Formula & Symmetry & System & Theory & Result \\
\hline
monoclinic AsSc$_5$Te$_5$ & #12 & (100) facet, slab thickness = 18.1 Å & r2SCAN meta-GGA & average nearest-neighbour interatomic distance 2.787 Å; film thickness (nucleus to nucleus) 16.77 Å; minimum interatomic distance 2.603 Å \\
trigonal Al$_2$O$_6$PbZr & #164 & (10-10) facet, slab thickness = 9.0 Å & HSE06 hybrid DFT & average nearest-neighbour interatomic distance 1.885 Å; film thickness (nucleus to nucleus) 8.207 Å; minimum interatomic distance 1.690 Å \\
Co5Al & P-62m & (10-10) surface, 7.4 Å film & DFT (PBEsol) & average nearest-neighbour interatomic distance 2.360 Å; film thickness (nucleus to nucleus) 5.977 Å; minimum interatomic distance 2.326 Å \\
HfNiGe2 & Pmn21 & (100) surface, 7.8 Å film & r2SCAN meta-GGA & average nearest-neighbour interatomic distance 2.457 Å; film thickness (nucleus to nucleus) 6.287 Å; minimum interatomic distance 2.278 Å \\
tetragonal Pd$_7$Si$_2$Y & #139 & (100) facet, slab thickness = 8.0 Å & r2SCAN meta-GGA & average nearest-neighbour interatomic distance 2.494 Å; film thickness (nucleus to nucleus) 6.246 Å; minimum interatomic distance 2.402 Å \\
Ta3As & I-4 & (110) surface, 14.5 Å film & r2SCAN meta-GGA & average nearest-neighbour interatomic distance 2.616 Å; film thickness (nucleus to nucleus) 12.93 Å; minimum interatomic distance 2.569 Å \\
orthorhombic Co$_5$GaMn$_6$ & #65 & (010) facet, slab thickness = 12.0 Å & r2SCAN meta-GGA & average nearest-neighbour interatomic distance 2.484 Å; film thickness (nucleus to nucleus) 10.32 Å; minimum interatomic distance 2.456 Å \\
CoScZr$_2$ & - & (100)-oriented film, thickness ≈ 9 Å, indices referred to the ordered cell, Ir substituted for the outermost Co & DFT (PBEsol) & average nearest-neighbour interatomic distance 2.498 Å; out-of-plane distance between the outermost atoms 8.156 Å; nearest-neighbor distance between a substituted site and the rest of the film 2.577 Å \\
trigonal ILaTl & #164 & nanosheet, 1 layer thick & r2SCAN+D3(BJ) & average nearest-neighbour interatomic distance 3.156 Å; out-of-plane distance between the outermost atoms 8.304 Å; lattice constant a 4.714 Å \\
hexagonal AgBaP & #194 & (11-20) facet, slab thickness = 6.6 Å & HSE06 hybrid DFT & average nearest-neighbour interatomic distance 2.729 Å; film thickness (nucleus to nucleus) 4.592 Å; minimum interatomic distance 2.460 Å \\
rhombohedral zinc metastannate & #160 & nanosheet, 3-layer-thick film & r2SCAN+D3(BJ) & average nearest-neighbour interatomic distance 2.017 Å; out-of-plane distance between the outermost atoms 17.89 Å; average interlayer distance d 6.787 Å \\
orthorhombic NPTi$_3$ & #63 & (110) facet, slab thickness = 12.1 Å & r2SCAN meta-GGA & average nearest-neighbour interatomic distance 2.124 Å; film thickness (nucleus to nucleus) 11.13 Å; minimum interatomic distance 1.978 Å \\
Hf2Mo2C3 & C2/m & (001) surface, 15.6 Å film & r2SCAN meta-GGA & average nearest-neighbour interatomic distance 2.113 Å; film thickness (nucleus to nucleus) 13.91 Å; minimum interatomic distance 1.934 Å \\
tetragonal AlMoN$_3$Zr & #107 & (110) facet, slab thickness = 4.3 Å & r2SCAN meta-GGA & average nearest-neighbour interatomic distance 2.033 Å; film thickness (nucleus to nucleus) 2.441 Å; minimum interatomic distance 1.937 Å \\
Hf4RuZn3 & P4/mmm & (110) surface, 4.6 Å film & r2SCAN meta-GGA & average nearest-neighbour interatomic distance 2.736 Å; film thickness (nucleus to nucleus) 2.544 Å; minimum interatomic distance 2.612 Å \\
cubic CuInRhZr & #216 & (110) facet, slab thickness = 11.3 Å & r2SCAN meta-GGA & average nearest-neighbour interatomic distance 2.711 Å; film thickness (nucleus to nucleus) 9.331 Å; minimum interatomic distance 2.622 Å \\
orthorhombic Al$_2$Ti & #59 & (010) facet, slab thickness = 9.4 Å & r2SCAN meta-GGA & average nearest-neighbour interatomic distance 2.760 Å; film thickness (nucleus to nucleus) 7.609 Å; minimum interatomic distance 2.750 Å \\
Ag$_2$RhSr$_4$ & - & (110)-oriented film, thickness ≈ 13 Å, indices referred to the ordered cell, Ca substituted for the outermost Sr & DFT (PBEsol) & average nearest-neighbour interatomic distance 2.846 Å; out-of-plane distance between the outermost atoms 11.55 Å; nearest-neighbor distance between a substituted site and the rest of the film 2.620 Å \\
monoclinic S$_{10}$Ti$_2$Zr$_3$ & #12 & nanosheet, 1 layer thick & rVV10 & average nearest-neighbour interatomic distance 2.497 Å; out-of-plane distance between the outermost atoms 3.010 Å; lattice constant a 3.614 Å; cell length b 15.68 Å \\
tetragonal Co$_4$GaMn$_3$ & #139 & (100) facet, slab thickness = 7.9 Å & r2SCAN meta-GGA & average nearest-neighbour interatomic distance 2.434 Å; film thickness (nucleus to nucleus) 6.242 Å; minimum interatomic distance 2.404 Å \\
tetragonal In$_5$Rh$_2$Zn & #84 & (001) facet, slab thickness = 3.6 Å & r2SCAN meta-GGA & average nearest-neighbour interatomic distance 2.650 Å; film thickness (nucleus to nucleus) 3.259 Å; minimum interatomic distance 2.613 Å \\
GeIn$_2$La$_3$ & - & (10-10)-oriented film, thickness ≈ 9 Å, indices referred to the ordered cell, Mg substituted for the outermost In & DFT (PBEsol) & average nearest-neighbour interatomic distance 3.130 Å; out-of-plane distance between the outermost atoms 8.004 Å; nearest-neighbor distance between a substituted site and the rest of the film 3.250 Å \\
V4GaS8 & F-43m & (001) surface, 4.8 Å film & DFT (PBEsol) & average nearest-neighbour interatomic distance 2.266 Å; film thickness (nucleus to nucleus) 2.791 Å; minimum interatomic distance 2.240 Å \\
tetragonal Ag$_5$Cu & #123 & (110) facet, slab thickness = 6.0 Å & r2SCAN meta-GGA & average nearest-neighbour interatomic distance 2.735 Å; film thickness (nucleus to nucleus) 4.107 Å; minimum interatomic distance 2.585 Å \\